DFT results

1. tetragonal Ru3CoNi2Al6 (space group #139): optB88-vdW average DOS within approximately ±0.4 eV of the Fermi level 0.274 states/eV per atom
2. tetragonal Ba2Pd4SnSb3 (space group #115), neutral Ba vacancy, supercell size: 30 atoms: DFT-PBEsol average DOS within approximately ±0.4 eV of the Fermi level 0.536 states/eV per atom
3. hexagonal MgIn2 (space group #189), (10-10) surface, d_slab = 9.7 Å: SG4 (remark: doubtful: it includes the strain energy of another functional's geometry) surface energy 0.69 J/m²
4. marcasite-type nickel diselenide, Pt-on-Ni substitution, substituted fraction x = 1/8: SevenNet-l3i5 (machine-learned potential) substitution energy E_sub 0.03 eV
5. monoclinic PbGeSn4S4TeSe (space group #8): PET-MAD-S 1.6 (machine-learned potential) formation energy per atom -0.38 eV per atom
6. tetragonal Ti6MoCu (space group #139): DFT-HSE06 average DOS within approximately ±0.2 eV of the Fermi level 0.832 states/eV per atom
7. orthorhombic Ti2Ru3Ir3Al4 (space group #44), Fe-on-Ir substitution (next to 6 Al, 4 Ir, 2 Ru and 2 Ti), substituted fraction x = 1/6: MACE-MPA-0 (machine-learned potential) substitution energy E_sub 1.18 eV
8. A15 Ti3Ir, Re-on-Ir substitution, substituted fraction x = 1/8: OFR2 average DOS within approximately ±0.4 eV of the Fermi level 1.362 states/eV per atom
9. tetragonal TiTa4Nb5 (space group #123), (110) surface, d_slab = 9.3 Å: DFT-PBEsol average DOS within approximately ±0.2 eV of the Fermi level 1.452 states/eV per atom
10. cubic Sc3SnO (space group #221), neutral Sc vacancy, 35-atom supercell, referenced to the pure elements: DFT (LDA) (remark: doubtful: it includes the strain energy of another functional's geometry) defect formation enthalpy ΔH_f 0.89 eV
11. rhombohedral GeSc2Te4 (space group #160), P-on-Te substitution (site 1 of 4), 25% P substitution: r2SCAN+rVV10 lattice constant a 3.949 Å, lattice parameter c 41.43 Å, mean dopant-site bond length (CN = 3) 2.468 Å, relative change in volume per atom -9.390 %
12. orthorhombic AgSbSe (space group #62): HISS+SOC average electron effective mass 0.40 m0
13. cubic Cs2KRhCl6 (space group #225), (110) surface, d_slab = 14.9 Å: DFT-HSE06 mean nearest-neighbour (NN) spacing 2.656 Å, film thickness measured between the outermost atomic centers 14.35 Å, minimum interatomic distance 2.316 Å
14. trigonal VTa4NbC6 (space group #164), neutral vanadium vacancy, supercell size: 48 atoms: r2SCAN+SOC average DOS within approximately ±0.4 eV of the Fermi level 0.333 states/eV per atom
15. tetragonal CrFePt6 (space group #123), Zn-on-Fe substitution, substituted fraction x = 1/4: DFT-r2SCAN lattice constant a 3.897 Å, lattice parameter c 7.791 Å, mean dopant-site bond length (CN = 12) 2.764 Å, relative change in volume per atom -0.047 %
16. orthorhombic Mg2Au3Ag3 (space group #71): DFT (LDA) average DOS within approximately ±0.4 eV of the Fermi level 0.281 states/eV per atom
17. monoclinic Cs2PbBr4 (space group #12), (100) surface, d_slab = 18.7 Å: DFT-HSE06 mean nearest-neighbour (NN) spacing 3.211 Å, film thickness measured between the outermost atomic centers 17.11 Å, minimum interatomic distance 3.014 Å
18. hexagonal BaSr4InAl5 (space group #187), Sn-on-Al substitution (3-fold site), substituted fraction x = 1/20: r2SCAN-L (remark: doubtful: it includes the strain energy of another functional's geometry) substitution energy E_sub -0.68 eV
19. orthorhombic CaYCu2Ga4 (space group #38), (110) surface, d_slab = 7.1 Å: DFT (LDA) (remark: doubtful) average DOS within approximately ±0.2 eV of the Fermi level 0.378 states/eV per atom
20. delta-AuSn (space group #194), Y-on-Au substitution, substituted fraction x = 1/16: DFT-HSE06 (remark: doubtful: it includes the strain energy of another functional's geometry) substitution energy E_sub -0.17 eV
21. monoclinic Zr8C3N4 (space group #12), neutral C vacancy (site 2 of 2), 30-atom supercell, referenced to the pure elements: PET-OMAD-S (machine-learned potential) defect formation enthalpy ΔH_f 1.39 eV
22. CaY3Zr2N6 (space group C2/m), (100) surface, 21.3 Å film: HSE12s (remark: doubtful: it includes the strain energy of another functional's geometry) surface energy 1.34 J/m²
23. rhombohedral Pb3CdS2Se2 (space group #166): DFT-r2SCAN lattice constant a 4.198 Å, lattice parameter c 41.27 Å
24. monoclinic AgGeAsO5 (space group #15), neutral O vacancy (site 2 of 3), 32-atom supercell, referenced to the pure elements: DFT-r2SCAN defect formation enthalpy ΔH_f 2.10 eV